DFT results

Task: estimate the TM result for Sc4PS4 (I4/m).
Answer: heat of formation -1.88 eV per atom